formula  symmetry  system  method  remark  result
W2TiMoS8  Pmm2  P substituting for S (next to 2 Mo and 1 W), 1 in 32  r²SCAN  -  density of states within about 0.4 eV of the Fermi level 0.312 states/eV per atom
zirconium hafnium sulfide (ZrHf2S)  Cmcm  -  DFT-LDA  doubtful: it includes the strain energy of another functional's geometry  energy of formation -0.91 eV per atom
copper nickel iridium sulfide (CuNiIrS4)  Imma  neutral Ni_Ir center, 28-atom host supercell, chemical potentials taken from the elemental phases  GGA-PBEsol  -  defect formation energy 0.20 eV
Fe7Co2  P-3m1  (10-10) surface, 3.4 Å film  PET-OMat-S (machine-learned potential)  -  surface energy 2.59 J/m²
CdZn2HgSe3Te  Cm  -  TASK  -  mean electron mass 0.12 electron masses
zirconium niobium carbide (Zr5NbC5)  C2/m  (1 0 0) face, 4.9 Å thick layer  r²SCAN  -  density of states within about 0.2 eV of the Fermi level 0.572 states/eV per atom
Hg2GeSiP4  I-4  -  BEEF-vdW  -  hole mass (harmonic mean over directions) 0.112 m_e
Fe-Pd compound FePd3  P63/mmc  Mo_Fe center, 1-in-6 replacement  r²SCAN  -  substitution energy 0.44 eV
Mg7PTe8  P1  middle pair  DFT-LDA  -  calculated widest gap near the Fermi level 0.913 eV; calculated gap between filled and empty levels 0.913 eV
strontium calcium copper fluoride (SrCaCu2F8)  I-4  -  AK13  -  largest spin moment on one atom 0.761 μB
Na2SVO4F3  P-1  neutral Vac_O center (site 1 of 4), 44 atoms/cell  r²SCAN  -  mean outward shift of the defect site's first shell of neighbours -0.395 Å; largest shift of a host atom 0.695 Å
MgSc4C2S  P-6m2  (11-20) face, 6.7 Å thick layer  r2SCAN+D3(BJ)  -  work function 2.88 eV
Zr5Si3N  P63/mcm  Nb_Zr center (8-fold site), 1-in-20 replacement  HSE  -  substitution energy -0.18 eV
yttrium hafnium cobalt arsenide (YHfCoAs2)  P63mc  neutral As_Hf center, 30-atom host supercell, chemical potentials taken from the elemental phases  r²SCAN  -  defect formation energy 3.08 eV
Ti-Ir-Rh compound Ti4IrRh  P4/mmm  (1 0 1) face, 5.8 Å thick layer  optB88-vdW  -  density of states within about 0.2 eV of the Fermi level 1.072 states/eV per atom
Sc-Ru-In compound Sc5Ru4In  P4/mmm  (1 1 0) face, 6.8 Å thick layer  r2SCAN+D3(BJ)-ATM  -  density of states within about 0.2 eV of the Fermi level 0.916 states/eV per atom
Yb-Cd-Sn compound YbCdSn  P-62m  (10-10) face, 6.5 Å thick layer  GGA-PBEsol  -  surface energy 1.05 J/m²
hafnium vanadium oxide (HfVO4)  P2/c  (0 1 0) face, 15.3 Å thick layer  HSE  -  surface energy 0.86 J/m²
niobium telluride (Nb2Te3)  P21/m  -  r²SCAN  -  lattice constant a 7.178 Å; lattice constant b 3.684 Å; lattice constant c 9.933 Å; density 7.472 g/cm³; mean distance to the nearest neighbour 2.762 Å; β of the conventional cell 105.8 °
Nb-Rh-Ni-Al compound NbRhNi8Al2  P4/mmm  -  GGA-PBEsol  -  density of states within about 0.4 eV of the Fermi level 0.908 states/eV per atom
Rh-Sn compound RhSn4  Ccce  (1 1 0) face, 5.5 Å thick layer  HSE  -  calculated band gap 0.00 eV
iridium indium oxide (IrInO4)  P21/c  N_O center (next to 2 In and 1 Ir), 1-in-16 replacement  MS-PBEl  -  density of states within about 0.4 eV of the Fermi level 0.497 states/eV per atom
Pb4Sn4Se3Te5  Cm  Ge_Pb center (site 1 of 3), 1-in-8 replacement  r²SCAN  -  lattice constant a 15.74 Å; lattice constant b 8.861 Å; lattice constant c 7.698 Å; mean distance from the doped site to its 6 nearest neighbours 3.140 Å; change in volume per atom -0.206 %
Sn2BiSb3Te8  Cm  neutral V_Te center (site 5 of 8), 42-atom host supercell, chemical potentials taken from the elemental phases  SevenNet-l3i5 (machine-learned potential)  doubtful: it includes the strain energy of another functional's geometry  defect formation energy 1.14 eV